First-principles data

With DFT (r2SCAN), we obtain for ZrTiGeSi3 in C2 (+3.6% uniaxial strain along [001]) a largest Ge–ligand distance in the first coordination shell of 3.449 Å and a mean strain normal to the load axis of -0.695 %.
Calculations on orthorhombic cobalt germanide Co2Ge in Pnma (+1.6% strain applied along the [010] axis) with DFT-PBEsol yield a largest Ge–ligand distance in the first coordination shell of 2.619 Å and a mean strain normal to the load axis of -0.486 %.